First-principles data

Within HSE06 on r²SCAN geometries, an O atom (bonded to 1 In and 2 Ga; 2.71 Å from the defect) at an O vacancy holding one H (charge +1; as H on metal; the missing O was bonded to 1 In, 2 Ga and 1 Zn; nearest metals Ga at 1.9 Å, Zn at 2.1 Å, In at 2.3 Å, Ga at 2.5 Å and Ga at 2.9 Å) in InGaZnO₄ in the amorphous state (remark: such values missed their lab check; a learned potential made the glass) is found to have a ¹⁷O NMR quadrupolar coupling parameter C_Q of 5.68 MHz. An O atom (bonded to 3 In; 2.75 Å from the defect) at interstitial H (charge -1; as H on metal; nearest metals In at 1.8 Å, Zn at 1.8 Å, In at 2.8 Å, Zn at 2.8 Å and Zn at 3.0 Å) in a-In–Ga–Zn–O with cation ratio In:Ga:Zn = 3:1:2 was studied in LAK on r²SCAN geometries (remark: such values missed their lab check; a learned potential made the glass; usually not the lowest form at this charge; includes a lasting rearrangement of the glass), where its ¹⁷O NMR quadrupolar coupling parameter C_Q equals 4.64 MHz. An O atom (neighbours Zn at 1.93 Å (which has 4 O), Zn at 2.00 Å (4 O), Zn at 2.17 Å (4 O), In at 2.23 Å (4 O); 2.59 Å from the defect) at interstitial H (charge -1; as H on metal; nearest metals Zn at 1.6 Å, In at 1.9 Å, Zn at 2.7 Å, Zn at 2.8 Å and Zn at 2.8 Å) in amorphous indium zinc oxide with an atomic In:Zn ratio of 1:2 was studied in LAK on r²SCAN geometries (remark: such values missed their lab check; a learned potential made the glass; the structure isn't a minimum in HSE06; usually not the lowest form at this charge), where its ¹⁷O NMR quadrupolar coupling parameter C_Q equals 1.05 MHz and its electric field gradient asymmetry parameter equals 0.28. An O atom (bonded to 2 Ga; to 3 Ga without the defect; 1.85 Å from the defect) at an O vacancy (charge +2; the missing O was bonded to 4 Ga; nearest metals Ga at 1.9 Å, Ga at 2.1 Å, Ga at 2.2 Å, Ga at 2.4 Å and Ga at 3.6 Å) in amorphous gallium zinc oxide with an atomic Ga:Zn ratio of 5:1 was studied in HSE06 on r²SCAN geometries (remark: such values missed their lab check; a learned potential made the glass), where its ¹⁷O NMR quadrupolar coupling parameter C_Q equals 5.16 MHz. An O atom (bonded to 3 In and 1 Ga at 1.84 to 2.37 Å) in amorphous indium gallium oxide with an atomic In:Ga ratio of 1:1 (quenched, defect-free, sample ID 4) was studied in r2SCAN meta-GGA (remark: such values missed their lab check; a learned potential made the glass), where its ¹⁷O NMR quadrupolar coupling parameter C_Q equals -2.48 MHz and its electric field gradient asymmetry parameter equals 0.83. An O atom (bonded to 3 Ga; 2.54 Å from the defect) at an O vacancy (charge +2; the missing O was bonded to 3 Ga; nearest metals Ga at 1.7 Å, Ga at 2.0 Å, Ga at 2.0 Å, Ga at 3.0 Å and Ga at 3.5 Å) in Ga₂O₃ in the amorphous state was studied in r2SCAN meta-GGA (remark: such values missed their lab check; a learned potential made the glass; includes a lasting rearrangement of the glass), where its ¹⁷O NMR quadrupolar coupling parameter C_Q equals 6.22 MHz and its electric field gradient asymmetry parameter equals 0.35. An O atom (bonded to 3 In and 1 Zn; to 2 In and 2 Zn without the defect; 2.89 Å from the defect) at an O vacancy (charge +2; the missing O was bonded to 1 In and 3 Zn; nearest metals Zn at 1.8 Å, Zn at 2.7 Å, In at 3.1 Å, Zn at 3.5 Å and Ga at 3.6 Å) in a-In–Ga–Zn–O with cation ratio In:Ga:Zn = 2:1:2 was studied in r2SCAN meta-GGA (remark: such values missed their lab check; a learned potential made the glass; includes a lasting rearrangement of the glass), where its ¹⁷O NMR quadrupolar coupling parameter C_Q equals -2.73 MHz and its electric field gradient asymmetry parameter equals 0.72. Within r2SCAN meta-GGA, an O atom (bonded to 2 In and 1 Ga; 2.57 Å from the defect) at an O vacancy holding two H (charge 0; as two H on metals; the missing O was bonded to 1 In, 2 Ga and 1 Zn; nearest metals Ga at 1.8 Å, Ga at 2.1 Å, In at 2.1 Å, Zn at 2.6 Å and Zn at 3.6 Å) in a-In–Ga–Zn–O with cation ratio In:Ga:Zn = 1:2:1 (remark: such values missed their lab check; a learned potential made the glass) is found to have a ¹⁷O NMR quadrupolar coupling parameter C_Q of 5.11 MHz and an electric field gradient asymmetry parameter of 0.51. Within LAK on r²SCAN geometries, an O atom (bonded to 3 Ga; 3.09 Å from the defect) at interstitial H (charge +1; as a hydroxyl; nearest metals Ga at 2.3 Å, Zn at 2.4 Å, Ga at 3.3 Å, Zn at 3.3 Å and Zn at 3.4 Å) in a-In–Ga–Zn–O with cation ratio In:Ga:Zn = 1:3:2 (remark: such values missed their lab check; a learned potential made the glass) is found to have a ¹⁷O NMR quadrupolar coupling parameter C_Q of 5.33 MHz. Within r2SCAN meta-GGA, an O atom (bonded to 2 In and 1 Zn; to 3 In and 1 Zn without the defect; 1.82 Å from the defect) at an O vacancy holding one H (charge +1; as H on metal; the missing O was bonded to 3 In and 1 Zn; nearest metals Zn at 2.2 Å, In at 2.2 Å, In at 2.3 Å, In at 2.3 Å and Zn at 3.4 Å) in amorphous indium zinc oxide with an atomic In:Zn ratio of 2:1 (remark: such values missed their lab check; a learned potential made the glass) is found to have a ¹⁷O NMR quadrupolar coupling parameter C_Q of 4.47 MHz and an electric field gradient asymmetry parameter of 0.53. Within LAK on r²SCAN geometries, an O atom (bonded to 1 In, 1 Ga and 1 Zn; 2.83 Å from the defect) at an O vacancy (charge 0; the missing O was bonded to 4 In; nearest metals In at 1.9 Å, In at 2.2 Å, In at 2.6 Å, In at 2.7 Å and Zn at 3.2 Å) in a-In–Ga–Zn–O with cation ratio In:Ga:Zn = 2:1:1 (remark: such values missed their lab check; a learned potential made the glass) is found to have a ¹⁷O NMR quadrupolar coupling parameter C_Q of 5.10 MHz.